The Fᵢ defect in hafnium diboride [P6/mmm, hexagonal] (ground-state configuration, F adjacent to 3 Hf and 8 B, for HF reacting to give dissolved F and free H₂) was studied in PBEsol on rescaled r²SCAN geometries (remark: not checked against measurements), where its dissolution energy neglecting zero-point vibrations equals 6.10 eV and its ΔE_sol (with r2SCAN ZPE correction) equals 6.08 eV.
The Na_{C} defect in cubic diamond (carbon) (total magnetic moment 2 μB for q = +1 and 3 μB for q = 0, metastable configuration at q = +1) was studied in r²SCAN + one-dimensional multiphonon theory with HSE06 coupling (remark: may be a broken-symmetry spin state; other routes probably dominate; such values missed their lab check badly, and real capture can be far faster), where its hole trapping cross-section at room temperature, direct multiphonon mechanism, trap charge 0 before capture equals 5.6e-24 cm².
the reaction RuCp2* → Ru(Cp)* + (Cp)* on Ru(0001) precovered with 3.8 CO per nm² (1.59 nm² of surface per periodic cell) was studied in optB88-vdW//rev-vdW-DF2 (remark: the same calculation in rev-vdW-DF2 missed its lab check on clean surfaces' barriers; the saddle is mainly another motion than the bond's breaking), where its activation energy from the adsorbed reactant equals 1.35 eV.
amorphous ZrB₂ with one added Sb atom (initially placed in the largest voids and relaxed, averaged over sites) was studied in r2SCAN (remark: a learned potential made the glass), where its Bader charge of Sb at its equilibrium site equals -0.57 e, its QTAIM atomic volume of Sb at the equilibrium position equals 23.2 Å3, its μ(Sb) at the equilibrium site equals 0 μ_B and its separation of the antimony atom from its closest neighbor in the relaxed state equals 2.33 Å.
the aqueous conversion of [Zr(C5H8NO4)(OH)3(H2O)] (distorted octahedral, singlet, ligand bound by 2 carboxyl O, protonated at amine N) to [Zr(C5H7NO4)(OH)2(H2O)] (octahedral, singlet, ligand bound by 1 amine N and 2 carboxyl O) (balanced by liquid water; ligand, in any protonation state: L-glutamate) was studied in LC-ωPBE-D3(BJ)/SMD//B3LYP-D4 with no outer waters (remark: not checked against measurements), where its standard-state Gibbs free energy change (25 °C) equals -2.7 kJ/mol.
Ta on Hf's site next to a vacancy of O in HfZrO4 [Pc] (an ordered alloy, in its lowest form at each charge) was studied in r2SCAN (remark: not checked against measurements), where its lowest principal value of the defect elastic dipole, q = +1, Fermi energy at the valence-band maximum (expansion positive) equals -10.5 eV, its middle principal elastic dipole moment at charge +1, Fermi level at VBM (sign convention: positive expands the crystal) equals -8.0 eV and its largest principal value of the elastic dipole tensor in charge state +1 with the Fermi level at the VBM (positive for lattice expansion) equals -2.5 eV.
one Ga atom on free-standing monolayer 1H-WS2 with O in place of one S of the upper face (where it lands from below) was studied in r²SCAN+rVV10 (remark: the spin state depends on the k-mesh), where its Hirshfeld magnetic moment of Ga equals 0.00 μ_B and its total spin magnetic moment equals 1 μ_B.
A Ga atom (bonded to 5 O at 1.83 to 2.10 Å) in non-crystalline In-Ga oxide of metal composition In:Ga = 1:1 (sample 6, generated by quenching, no defect introduced) was studied in r2SCAN (remark: such values missed their lab check; a learned potential made the glass; the sign means little, as η is near 1), where its quadrupole interaction constant C_Q of the ⁷¹Ga nucleus equals -23.2 MHz and its η (EFG) equals 0.99.
Within HSE06 on r²SCAN geometries, a Ga atom (bonded to 5 O; 2.64 Å from the defect) at an O vacancy holding one H (charge +1; as H on metal; the missing O was bonded to 1 In, 2 Ga and 1 Zn; nearest metals Ga at 1.8 Å, In at 2.0 Å, Ga at 2.6 Å, Zn at 3.1 Å and Ga at 3.2 Å) in amorphous indium gallium zinc oxide with an atomic ratio of In:Ga:Zn = 3:2:1 (remark: such values missed their lab check; a learned potential made the glass) is found to have a quadrupole interaction constant C_Q of the ⁷¹Ga nucleus of 24.0 MHz.
Within transition-state theory with Eckart tunneling on PW6B95-D3(BJ)//ωB97X-D3(BJ), the gas-phase oxidative addition CoH(PF3)3 + Si2H6 → CoH(SiH3)2(PF3)3 (remark: the same calculation in ωB97M-V missed its lab check on rates; overstated, as the saddle lies below the reactants; may be far slower at low pressure) is found to have a base-10 logarithm of the limiting high-pressure rate constant k∞ in cm³ molecule⁻¹ s⁻¹ at 100 °C of -11.9, a base-10 logarithm of the limiting high-pressure rate constant k∞ in cm³ molecule⁻¹ s⁻¹ at 200 °C of -12.6, a base-10 logarithm of the limiting high-pressure rate constant k∞ in cm³ molecule⁻¹ s⁻¹ at 300 °C of -13.1 and a base-10 logarithm of the limiting high-pressure rate constant k∞ in cm³ molecule⁻¹ s⁻¹ at 400 °C of -13.3.
Within HSE06, N_{C}–Va_{Si} in zinc-blende carborundum (lowest-energy configuration for each charge state) (remark: the spin is unsure; not checked against measurements) is found to have an Ω_rel at q = 0 of 0.8 Å3, a minimum dE_f/dε over defect orientations for biaxial tensile strain in the (001) plane, charge state 0 of -29 meV/%, an upper bound over defect orientations of the formation energy change per unit tensile biaxial strain in the (001) plane, defect charge 0 of -9 meV/%, a strain derivative of the defect formation energy for uniaxial stress along [110] (tensile strain positive), charge state 0, minimum over defect orientations of -38 meV/% and a strain sensitivity of the defect formation energy under [110] uniaxial tensile stress, signed maximum over orientations (q = 0) of 27 meV/%.
An O atom (bonded to 1 Ga and 2 Zn; 3.30 Å from the defect) at an O vacancy (charge 0; the missing O was bonded to 4 Zn; nearest metals Zn at 1.3 Å, Zn at 1.7 Å, Zn at 1.8 Å, Zn at 2.9 Å and Zn at 3.5 Å) in non-crystalline Ga-Zn oxide of metal composition Ga:Zn = 1:5 was studied in LAK on r²SCAN geometries (remark: such values missed their lab check; a learned potential made the glass), where its ¹⁷O NMR quadrupolar coupling parameter C_Q equals 4.78 MHz.